Simulation summary

DFT-PBEsol run on AsNb2O10Ta [P4mm] finished: density = 4.080 g/cm³, mean distance to the nearest neighbour = 1.839 Å, lattice constant a = 5.143 Å, lattice constant c = 9.258 Å, mean distance from the As site to its 5 nearest neighbours = 1.775 Å